rock-salt TiN (Fm-3m, no. 225), (110) slab, 5.9 Å film by DFT-PBE -> work function Φ 3.3 eV; vs measured: TiN (Fm-3m): work function = 3.74 eV
monoclinic MgCd4O5 (C2/m, no. 12) by DFT-PBEsol -> lattice constant a 10.87 Å, cell parameter along the b axis 3.250 Å, length of lattice vector c 8.042 Å
Sc3InAlN5 (I4mm), (110) surface, 4.5 Å film by DFT-PBEsol -> mean nearest-neighbor separation 2.084 Å, slab thickness d between the centres of the outermost atoms 2.360 Å, minimum nearest-neighbour distance 1.943 Å
orthorhombic GdYGe2 (Amm2, no. 38), (010) slab, 4.3 Å film by DFT-r2SCAN -> work function Φ 3.7 eV